DFT results

Q: What does HSE give for the neutral indium vacancy (VIn) (site 2 of 5) in ordered In0.625Al0.375P0.875As0.125 in R3m, no. 160 (64-site supercell, all Δμ = 0 relative to the elemental phases) (remark: doubtful: it includes the strain energy of another functional's geometry)?
A: The defect formation energy is 4.9 eV.

Task: estimate the GGA-PBEsol result for the (010) surface of In5Cu2Sr in C2/m, no. 12 (thickness t = 7.8 Å).
Answer: vacuum work function 4.0 eV

Q: What does HSE03 give for a (100)-oriented film of Ni3Pt4W2 (approximately 8 Å thick, indexed in the ordered unit cell, with Cu on the outermost Ni sites)?
A: The DOS near E_F (about ±0.2 eV) is 0.442 states/eV per atom.

Q: What does r²SCAN give for InGa3N2Sb2 in C2?
A: The DOS near E_F (about ±0.4 eV) is 0.144 states/eV per atom.

Task: estimate the GGA-PBEsol result for ordered Cs0.75Rb0.25MgP in I4mm, no. 107.
Answer: direction-averaged hole mass m_h (harmonic mean) 0.788 m0 and E_mix (ref. CsMgP and RbMgP, both P4/nmm) 2.448 meV per atom

Task: estimate the GGA-PBEsol result for a selenium dopant on a chlorine site (SeCl) (4-fold site) in BiAgRb2Cl6 in I4/m, no. 87 (substitution level 1/18).
Answer: energy of substitution 2.3 eV

Task: estimate the rev-vdW-DF2 result for the (10-11) surface of Ga2LaSi2 in P-3m1, no. 164 (thickness t = 13.0 Å) (remark: doubtful: it includes the strain energy of another functional's geometry).
Answer: surface energy per unit area 1.0 J/m^2

Task: estimate the r²SCAN+SOC result for the (100) surface of Ga2HfY2 in P4/mbm, no. 127 (thickness t = 10.9 Å).
Answer: vacuum work function 3.1 eV